First-principles data

intermetallic CdTiPt6 (P4/mmm, No. 123)
functional: r²SCAN
crystal density: 17.74 g cm⁻³
mean nearest-neighbor separation: 2.753 angstrom
lattice parameter a: 3.970 angstrom
c-axis lattice parameter: 7.904 angstrom
average distance from the Cd site to its 12 nearest neighbors: 2.848 angstrom